Computed values

TaNiGe(1 0 0) surface (Pnma, #62), film thickness 6.2 Å | N12 | density of states within about 0.2 eV of the Fermi level: 1.055 states/eV per atom
CaCu2Al(11-20) surface (R-3m, #166), film thickness 12.6 Å | r2SCAN+D3(BJ) | density of states within about 0.2 eV of the Fermi level: 0.510 states/eV per atom
MgTiAu4(1 1 0) surface (P4/mmm, #123), film thickness 4.8 Å | DFT-PBEsol | density of states within about 0.2 eV of the Fermi level: 0.883 states/eV per atom
GdRu2B2 (Fddd), (010) surface, 4.4 Å film | optPBE-vdW | density of states within about 0.2 eV of the Fermi level: 0.778 states/eV per atom | spin polarisation near the Fermi level: -6.43 % | largest spin moment on one atom: 6.752 μB